Calculated properties

compound  symmetry  case  theory  remark  result
gas-phase reaction CoCp2 + SiCl(OSiH3)3 → CoCpCl + Si(OSiH3)3(cyclo[CHCHCHCHCH])  -  second reactant: a molecular model of a chloride; surface modeled: silica  PW6B95-D3(BJ)//ωB97X-D3(BJ)  not checked against measurements; part of the path wasn't followed, so the barrier may be higher  activation enthalpy at 298 K (from separated reactants, doublet path) 147.1 kJ/mol
3C-silicon carbide  -  Cl substitutional on C, +2 charge state with 1 unpaired e⁻  HSE  from a small supercell, whose images affect the defect strongly  distance from Cl to Si (the 4 nearest Si) 2.29 Å; stretching force constant between Cl and Si (the 4 nearest Si) 2.0 eV/Å²
Ge(110) with a single hydrogen atom chemisorbed on each first-layer germanium atom  -  etch step (*Ge)(*GeH)2GeH + Br(g) → (*Ge)(*GeH)2Ge• + HBr(g) (Br• taking H), simulation cell of 1.36 nm²  r2SCAN+rVV10  other bonds change too; the etchant has already bound at the start; the saddle may be that of another motion; so low a frequency is only rough  lower bound on the transition state's imaginary frequency 18 cm-1
zinc-blende gallium phosphide  -  Ba substitutional on Ga  DD-RSH-CAM  -  distance from the Ba atom to its nearest neighbour, P (charge +1) 2.85 Å; displacement of the Ba atom from the lattice site (charge +1) 1.16 Å; distance from the Ba atom to its nearest neighbour, P (charge 0) 2.81 Å; displacement of the Ba atom from the lattice site (charge 0) 1.02 Å; distance from the Ba atom to its nearest neighbour, P (charge -1) 2.87 Å; displacement of the Ba atom from the lattice site (charge -1) 0.98 Å
chlorinated α-Al₂O₃(0001) (5.1 nm⁻² terminal Cl, 5.1 nm⁻² μ-OH)  -  reaction O-H* + SiH(NMe2)3 → O-SiH(NMe2)2* + HNMe2 (first ligand exchange), A = 1.37 nm² per surface cell  r2SCAN+rVV10  this method missed its lab check on barriers; the path ends above the lowest product, and the step's own rise may be far lower  overall barrier (largest rise from any state to a later one, desorption included) 3.01 eV
tetragonal germanium dioxide  -  Gd substitutional on Ge  DD-RSH-CAM  the host's gap may be too wide; this method missed its lab check; 4f levels left out  transition level above valence band (+1/0) 1.34 eV; transition level below conduction band (+1/0) 3.85 eV; transition level above valence band (0/-1) 1.59 eV; transition level below conduction band (0/-1) 3.60 eV
amorphous Ga-Zn oxide (Ga:Zn = 1:5)  -  Zn atom (neighbours O at 1.87, 1.93 and 1.96 Å; nearest metal Zn at 2.72 Å; 2.69 Å from the defect) at an O vacancy (charge +2; the missing O was bonded to 4 Zn; nearest metals Zn at 2.1 Å, Zn at 2.6 Å, Zn at 2.7 Å, Zn at 2.8 Å and Zn at 3.4 Å)  HSE06 on r2SCAN geometries  such values missed their lab check; a learned potential made the glass  quadrupole coupling C_Q of ⁶⁷Zn 50.4 MHz; field-gradient asymmetry η 0.57
amorphous In-Ga-Zn-O (In:Ga:Zn = 2:1:3)  -  Ga atom (bonded to 4 O; 3.82 Å from the defect) at an O vacancy (charge 0; the missing O was bonded to 1 In and 2 Zn; nearest metals Zn at 1.2 Å, In at 1.8 Å, Zn at 2.5 Å, Zn at 3.3 Å and Zn at 3.3 Å)  r²SCAN  not checked against measurements; a learned potential made the glass; with the core hole its sign may differ  initial-state Ga 1s binding-energy shift (relative to its element's mean in the defect-free film) 0.05 eV; initial-state Ga 1s binding-energy shift (relative to the same atom without the defect) 0.04 eV
extra H atom at an interstitial site near the amorphous La₂O₃/amorphous HfO₂ interface  -  depth of 2.6 Å in amorphous HfO₂ from interface 1, 1 O neighbor(s) in charge state +1, 1 Hf and 2 La neighbor(s) in charge state -1  HSE  one site in one model; a metastable level; the H stays a proton, with its electrons on the stack's own atoms; a charge may be bound only by the small cell; its depth differs with its charge; this method missed its lab check; includes rebonding  vertical level above valence band of amorphous La2O3 (charge -1 to 0) -0.05 eV; relaxation energy after the vertical transition (charge -1 to 0) 1.59 eV; mass-weighted displacement ΔQ between the charge states (0/-1) 15.7 amu^½ Å
a shorted capacitor of polar (Pca21) Hf0.5Zr0.5O2 (111) between Ir(111) electrodes  -  6 cation planes thick, ordered alloy, fcc Ir strained to fit the film, abrupt single-domain model, polarization counted from cubic fluorite, with 1/2 O removed and 1/2 N added for each outermost cation at its top interface, polarized away from the top interface  HSE06 band edges on the r2SCAN+rVV10 line-up  this method missed its lab check  electron barrier (interface that the polarization points away from) 2.42 eV; electron barrier (interface that the polarization points toward) 2.71 eV; hole barrier (interface that the polarization points away from) 3.33 eV; hole barrier (interface that the polarization points toward) 3.04 eV
dissociation of adsorbed cyclo[CCCH₂CH₂CCCHCH] into cyclo[CCCH₂CHCCCHCH]* and H* on Ir(100)  -  -  rev-vdW-DF2  not checked against measurements  reaction energy (each species adsorbed separately) -0.08 eV
one C atom on free-standing graphene with a divacancy whose 4 rim atoms are replaced by N and O in turn  -  at a site where it displaces an atom of the sheet  r2SCAN+rVV10  bonds of the sheet break open  distance from the sheet's mid-plane 0.34 Å; lateral distance from the defect's centre 1.96 Å; shortest distance from the guest C to the sheet's O 1.23 Å; shortest distance from the guest C to the sheet's C 1.47 Å
unsaturated bond on a Si atom bonded to three O atoms, close to the interface of SiO₂ on Si₀.₇₅Ge₀.₂₅(110) strained to match Si  -  4.3 Å into the amorphous SiO2 from interface 2, total charge 0, reaction: Si• + HCl → Si-Cl + H  r²SCAN  one path at one site in one model; an end point may not be fully relaxed; not checked against measurements  reaction energy (final less initial state) -0.83 eV
the reaction H2O* + Cl* → HCl* + OH* on Si/Ti-terminated Ti5Si3(0001)  -  -  harmonic transition-state theory on RPBE//rev-vdW-DF2  the program warned about an electronic state  log10 of the forward rate constant in s⁻¹ (200 °C, per site at unit coverages) -0.2; log10 of the forward rate constant in s⁻¹ (300 °C, per site at unit coverages) 2.1; log10 of the forward rate constant in s⁻¹ (400 °C, per site at unit coverages) 3.7; log10 of the backward rate constant in s⁻¹ (300 °C, per site at unit coverages) 9.0
hexagonal NbSi₂ (niobium disilicide)  P6₂22, #180  C40, [011̄0](0001) shear, all other σ_ij = 0  r²SCAN  -  true shear stress (at 19.7% shear strain) 22.9 GPa; true shear stress (at 20.4% shear strain) 23.0 GPa; true shear stress (at 21% shear strain) 23.0 GPa; true shear stress (at 21.4% shear strain) 22.4 GPa; true shear stress (at 21.9% shear strain) 21.9 GPa; true shear stress (at 22.8% shear strain) 20.3 GPa
monoclinic hafnium oxide  -  pair made of a La substitutional on Hf and a Zr substitutional on Hf, charge +2, spin 3/2, about C1 symmetry, nucleus: Hf with 7 O at 2.00 to 2.30 Å, 7.45 Å from the atom with the most spin  DD-PBE0 on HSE06 geometries  the isotropic part lacks core polarization  isotropic ¹⁷⁷Hf hyperfine coupling a -7.58 MHz; axial ¹⁷⁷Hf hyperfine coupling b (A∥ = a + 2b) 0.41 MHz